Crystal	Space group	Theory	G_H [GPa]	E_Hill [GPa]	Elastic constant C11 [GPa]	Elastic constant C12 [GPa]	Elastic constant C13 [GPa]	Elastic constant C33 [GPa]
trigonal PtNi3Cu2	No. 164	EAM (force field)	70.58	187.8	305.7	139.9	113.1	313.9